DFT results

rock-salt HfN (space group Fm-3m), Li substituting for Hf, 25% Li by WC -> density of states within about 0.4 eV of the Fermi energy 0.120 states/eV per atom
Y2Pt3Cu (space group P63/mmc), Ta substituting for Y, 1 in 12 by r2SCAN+SOC -> density of states within about 0.4 eV of the Fermi energy 0.473 states/eV per atom
CoNiCuAl<sub>2</sub> (space group P3m1, no. 156), neutral cobalt interstitial, periodic cell with 30 atoms by r2SCAN-L -> density of states within about 0.4 eV of the Fermi energy 0.624 states/eV per atom
Sr3Cu2Sn7 (space group P2/m), neutral Sr vacancy (next to 4 Cu and 10 Sn), 24-atom cell by PBEsol -> density of states within about 0.4 eV of the Fermi energy 0.427 states/eV per atom
Au2AgAlTe4 (space group I-42m) by MS-B86bl -> density of states within about 0.4 eV of the Fermi energy 0.525 states/eV per atom
4Hb-TaS<sub>2</sub>, calcium incorporated on the tantalum sublattice (site 1 of 2), on 1 of 12 sublattice sites by N12 -> density of states within about 0.4 eV of the Fermi energy 0.471 states/eV per atom
Zr<sub>3</sub>VS<sub>8</sub> (space group R-3m, no. 166) by PBEsol -> density of states within about 0.4 eV of the Fermi energy 0.343 states/eV per atom, spin polarisation of the electronic states near the Fermi level 76.33 %, largest local magnetic moment (spin contribution) 0.993 μB
PtPd<sub>2</sub>Ag<sub>3</sub> (space group P-3m1, no. 164) by PBEsol -> density of states within about 0.4 eV of the Fermi energy 0.674 states/eV per atom